{"formula": "amorphous In-Ga-Zn oxide (In:Ga:Zn = 2:1:3)", "case": "O atom (of a hydroxyl; neighbours Ga at 1.90 Å (which has 4 O), In at 2.61 Å (6 O); H at 0.984 Å; 0.98 Å from the defect) at interstitial H (charge +1; as a hydroxyl; nearest metals Ga at 2.4 Å, In at 2.6 Å, In at 2.7 Å, In at 2.8 Å and In at 3.1 Å)", "xc": "HSE06 on r2SCAN geometries", "remark": "such values missed their lab check; a learned potential made the glass; the sign means little, as η is near 1", "¹⁷O quadrupolar coupling constant C_Q [MHz]": 5.67, "quadrupole asymmetry parameter η": 0.98}